## Mo(110), with half a layer of O in threefold hollows (2×1), surface Mo atom (bonded to O and 10 Mo, and to I of the adsorbate; 1.1 Å below the adsorbate-free surface's top heavy atom; one of 4 alike) beside reacted SiH2I2 (split into SiH2 (on O) and 2 × I (on Mo)), coverage 0.89 per nm²
r2SCAN ΔSCF on r2SCAN+rVV10 geometries results
remark: its lab check passed, but had no case like this; other products may be lower
core-level Mo 3d5/2 binding energy (from the Fermi level, calibrated to one measured line): 228.08 eV
core-level Mo 3d5/2 binding-energy shift (relative to the substrate's own line): 0.19 eV
initial-state part of the Mo 3d5/2 shift (relative to the substrate's own line): 0.33 eV
final-state (screening) part of the Mo 3d5/2 shift (relative to the substrate's own line): -0.14 eV